Formula  Symmetry  Case  observed  Method  Remark  Result
3C-carborundum  -  V_{Si} defect, total magnetization (μB): 0 for q = 0, 1 for q = -1, metastable minimum for q = -1  -  HISS  the spin is unsure; may be a broken-symmetry spin state; this method missed its lab check  transition level above valence band (0/-1) 2.09 eV; transition level below conduction band (0/-1) 0.67 eV
diamond cubic Si  Fd-3m  Ta on Si's site, in its lowest form at each charge  Si (Fd-3m): defect level above the valence band 0.58 eV (for Ta, donor)  HSE06 hybrid DFT  -  transition level above valence band (+1/0) 0.36 eV; pressure coefficient of the transition level's height above the valence band (+1/0) 60 meV/GPa; pressure coefficient of the transition level's depth below the conduction band (+1/0) -77 meV/GPa
wurtzite aluminium nitride  -  N_{i}–N_{i} pair, most stable configuration of each charge state  -  DD-r²SCAN  not checked against measurements  transition level above valence band (+1/0) 3.18 eV; pressure coefficient of the transition level's height above the valence band (+1/0) -3 meV/GPa; pressure coefficient of the transition level's depth below the conduction band (+1/0) 46 meV/GPa
ferroelectric orthorhombic hafnium dioxide  -  P_{O} defect, at the 4a Wyckoff position with 3 Hf + 1 O neighbours, average distance 2.21 Å  -  G0W0@r²SCAN + r²SCAN relaxation energies  the host's gap may be too narrow; not converged with the cell's size; not checked against measurements  transition level above valence band (+3/+1) 2.93 eV
W on S's site beside a vacancy of S in the same plane in free-standing monolayer 2H-WS2  -  -  -  r²SCAN+rVV10  such values missed their lab check  transition level above valence band (+1/0) 0.34 eV; transition level below conduction band (+1/0) 1.63 eV; transition level relative to the vacuum level (+1/0) -5.61 eV; transition level above valence band (0/-1) 1.63 eV; transition level below conduction band (0/-1) 0.34 eV; transition level relative to the vacuum level (0/-1) -4.32 eV
α-aluminium oxide  -  Ir_{Al} defect, total magnetization (μB): 0 for q = 0, 1 for q = -1  -  HISS  this method missed its lab check  transition level above valence band (0/-1) 7.02 eV; transition level below conduction band (0/-1) 2.43 eV
h-boron nitride  P63/mmc, hexagonal  Ta_{B} defect  -  G0W0@r²SCAN + r²SCAN+rVV10 relaxation energies  spin-orbit coupling matters here, and is left out; less sure for a partly filled d or f shell; a charge may not be stable; the host's gap may be too narrow; not converged with the cell's size; not checked against measurements  transition level above valence band (-1/-2) 5.77 eV
β-trisilicon tetranitride  -  As_{N} defect, most stable configuration of each charge state  -  DD-r²SCAN  its two charges lie on unlike sites or axes; not checked against measurements  transition level above valence band (+2/0) 2.15 eV; pressure coefficient of the transition level's height above the valence band (+2/0) -7 meV/GPa; pressure coefficient of the transition level's depth below the conduction band (+2/0) 21 meV/GPa
Bi on Mo's site in free-standing monolayer 2H-MoS2  -  -  -  r²SCAN+rVV10  such values missed their lab check  transition level above valence band (+1/0) 0.05 eV; transition level below conduction band (+1/0) 1.71 eV; transition level relative to the vacuum level (+1/0) -6.11 eV; transition level above valence band (0/-1) 0.92 eV; transition level below conduction band (0/-1) 0.85 eV; transition level relative to the vacuum level (0/-1) -5.24 eV
N on O's site in amorphous InGaZnO4  -  at an O site originally bonded to Ga at 1.90 Å, Zn at 2.13 Å, In at 2.18 Å, In at 2.25 Å  -  HSE06 hybrid DFT  a learned potential made the glass; not checked against measurements, and a related check on crystals missed; one site in one model  transition level above valence band (+1/-1) 1.59 eV